LAK run on stishovite (SiO2) (remark: doubtful: it includes the strain energy of another functional's geometry) finished: enthalpy of formation = -2.85 eV/atom; vs lab value: formation enthalpy = -874.4 kJ/mol, or -3.0207 eV/atom (stishovite, 298 K)
r2SCAN+D3(BJ) run on C10H6Tl2F4N4 [#12], pressure: 3 GPa finished: unit-cell parameter a = 9.652 angstrom, length of lattice vector b = 8.634 angstrom, cell parameter along the c axis = 6.631 angstrom, volumetric mass density = 4.008 g/cm3, average distance from each atom to its closest neighbor = 1.371 angstrom, minimum first-shell distance around N = 1.326 angstrom
DFT-r2SCAN run on Au6ZnGa [#65], shear strain of +0.75% between the [010] and [100] directions finished: average distance from each atom to its closest neighbor = 2.758 angstrom, minimum first-shell distance around Zn = 2.710 angstrom, maximum first-shell bond length around zinc = 3.073 angstrom
DFT-PBEsol run on InVF6 [Fm-3m] finished: volume per atom = 16.0 Å³ per atom
MS2 run on Ti3Sn [#221] finished: average DOS within approximately ±0.2 eV of the Fermi level = 1.276 states/eV per atom
DFT-HSE06 run on Pt2Al [#194] (remark: without LO-TO splitting) finished: maximum zone-center phonon frequency (no LO-TO splitting) = 328 cm-1
PET-OMAD-S (machine-learned potential) run on PtCuSn6 [R-3], on the lattice of PtAgSn6 finished: incompressibility = 51 GPa
OFR2 run on HfVSn2S8 [#156], spin-restricted finished: computed energy gap = 0.00 eV
DFT-r2SCAN run on Sr2Sc2O5 [#123] finished: enthalpy of formation = -3.42 eV/atom
DFT-PBEsol run on IrPt2PdSi4 [Pm] (remark: without LO-TO splitting) finished: maximum zone-center phonon frequency (no LO-TO splitting) = 423 cm-1
DFT-HSE06 run on SrCaNb2O6 [Pmn21], +2.25% uniaxial strain along [010] finished: average DOS within approximately ±0.4 eV of the Fermi level = 0.232 states/eV per atom
DFT-r2SCAN run on W2GeSn3 [Cm] finished: volume per atom = 18.4 Å³ per atom
EAM (force field) run on Fe4Co2PdNi [#38] (remark: doubtful: it relaxed to a cell whose proportions differ from the given one's by over 8%) finished: incompressibility = 173 GPa
DFT-PBEsol run on SnPd3Te2Se6 [P1] finished: computed energy gap = 0.00 eV
DFT-PBEsol run on Ti3NbCo2 [#123] finished: incompressibility = 175 GPa
DFT-HSE06 run on Ge3SeTe2 [#59], [100] axis strained uniaxially by +2.4% finished: computed energy gap = 0.55 eV